Simulation summary

CsK3Cl2I2 (I4/mmm) by DFT-PBEsol => Θ_D (elastic) 144.9 K
In2Ga3As5 (C2) by DFT-PBEsol => Θ_D (elastic) 282.7 K
ScIn2GaO6 (R3) by SevenNet-l3i5 (machine-learned potential) => Θ_D (elastic) 477.1 K
MgZn3Sn2O8 (R-3m) by MACE-MPA-0 (machine-learned potential) => Θ_D (elastic) 443.5 K
SnSi7Ge3C5 (Cm) by MACE-MPA-0 (machine-learned potential) => Θ_D (elastic) 429.5 K
Ce3ZrO8 (Pm-3m) by MACE-MPA-0 (machine-learned potential) => Θ_D (elastic) 437.7 K
zinc-blende GaSb (F-43m) by PBE+D3(BJ) (remark: doubtful) => Θ_D (elastic) 196.5 K; vs observed: Debye temperature 270 K (ZnS type)
CsRbNa2H4O4 (Cm) by DFT-PBE => Θ_D (elastic) 169.8 K
Hf2SiGeO8 (Cmmm) by MACE-MPA-0 (machine-learned potential) => Θ_D (elastic) 587.1 K
sodium metabismuthate (R-3c) by DFT-PBEsol => Θ_D (elastic) 359.9 K
La2Mg3Cd5 (Amm2) by PET-MAD-S 1.6 (machine-learned potential) => Θ_D (elastic) 183.6 K
Hf4NbC3N2 (Imm2) by DFT-PBEsol => Θ_D (elastic) 581.2 K